Simulation summary

| compound | case | method | remark | result |
|---|---|---|---|---|
| V_O with added H near the a-Al2O3/a-InGaZnO4 interface | depth in a-Al2O3 = 0.4 Å, relative to interface 2 | HSE06 | one site in one model; includes a wider rearrangement of the stack; an unsure charge correction; a lower structure may be missing; the passivant doesn't stay bonded at the defect; not checked against measurements | passivation reaction energy (negative if exothermic) exchanging atoms with H2 molecules (Fermi level at mid-gap of amorphous InGaZnO4) -2.42 eV |
| a Si dangling bond (backed by three O) with added H near the interface of SiO2 on Si(001) (model 3) | 3.6 Å into the amorphous SiO2 from interface 2 | HSE06 | one site in one model; a lower structure may be missing; this method missed its lab check | passivation reaction energy (negative if exothermic) exchanging atoms with H2 molecules (Fermi level at mid-gap of Si) -1.97 eV |
| near-interface Sn_Ga plus H in an a-HfO2/a-InGa3Zn2O8 stack | depth in a-InGa3Zn2O8 = 2.6 Å, relative to interface 1 | HSE06 | one site in one model; includes a wider rearrangement of the stack; not checked against measurements | passivation reaction energy (negative if exothermic) exchanging atoms with H2 molecules (Fermi level at mid-gap of amorphous InGa3Zn2O8) -2.51 eV |
| N dangling bond (backed by three Al) with added H near the interface of Al2O3 on Al0.25Ga0.75N(0001) | distance from interface 2 1.3 Å, within Al0.25Ga0.75N, (000-1) N-face in contact with Al2O3 | HSE06 | one site in one model; a lower structure may be missing; not checked against measurements | passivation reaction energy (negative if exothermic) exchanging atoms with H2 molecules (Fermi level at mid-gap of Al0.25Ga0.75N) -2.20 eV |
| near-interface Sn_In plus H in an a-Al2O3/a-In3GaZn2O8 stack | depth in a-Al2O3 = 0.0 Å, relative to interface 1 | HISS | one site in one model; not checked against measurements | passivation reaction energy (negative if exothermic) exchanging atoms with H2 molecules (Fermi level at mid-gap of amorphous In3GaZn2O8) -1.74 eV |
| near-interface Si_Ga plus H in an a-Al2O3/a-InGa3Zn2O8 stack | depth in a-InGa3Zn2O8 = 2.0 Å, relative to interface 1 | HISS | one site in one model; the passivant doesn't stay bonded at the defect; its depth differs with its charge; not checked against measurements | passivation reaction energy (negative if exothermic) exchanging atoms with H2 molecules (Fermi level at mid-gap of amorphous InGa3Zn2O8) -1.77 eV |
| near-interface W_In plus H in an a-HfO2/a-In3GaZn2O8 stack | depth in a-In3GaZn2O8 = 1.3 Å, relative to interface 1 | HISS | one site in one model; includes a wider rearrangement of the stack; its depth differs with its charge; not checked against measurements | passivation reaction energy (negative if exothermic) exchanging atoms with H2 molecules (Fermi level at mid-gap of amorphous In3GaZn2O8) -1.77 eV |
| near-interfacial (V_O + 2 H) defect in the a-Al2O3/bixbyite In2O3(001) heterostructure | depth into In2O3 (bixbyite) from interface 1: 7.3 Å | HISS | one site in one model; the passivant doesn't stay bonded at the defect; an unsure charge correction; not checked against measurements | passivation reaction energy (negative if exothermic) exchanging atoms with H2 molecules (Fermi level at mid-gap of bixbyite In2O3) -2.66 eV |
| near-interface Mg_Zn plus H in an a-Al2O3/a-InGaZn4O7 stack | depth in a-InGaZn4O7 = 2.4 Å, relative to interface 1 | HSE06 | one site in one model; not checked against measurements | passivation reaction energy (negative if exothermic) exchanging atoms with H2 molecules (Fermi level at mid-gap of amorphous InGaZn4O7) -1.67 eV |
| near-interfacial C DB (three back bonds to Si) with added H in model 2 of a stack of SiO2 on {0001}-oriented 4H-SiC | depth 1.0 Å in the 4H-SiC, SiO2 on C-face (000-1), interface 2 | r2SCAN | one site in one model; a lower structure may be missing; the same calculation in HSE06 missed its lab check | passivation reaction energy (negative if exothermic) exchanging atoms with H2 molecules (Fermi level at mid-gap of 4H-SiC) -1.89 eV |
| model 2 of an O vacancy with added 2 H near the a-SiO2/a-InGaZnO4 interface | depth in a-SiO2 = 5.7 Å, relative to interface 1 | HSE06 | one site in one model; the passivant doesn't stay bonded at the defect; includes a wider rearrangement of the stack; its depth differs with its charge; not checked against measurements | passivation reaction energy (negative if exothermic) exchanging atoms with H2 molecules (Fermi level at mid-gap of amorphous InGaZnO4) -1.36 eV |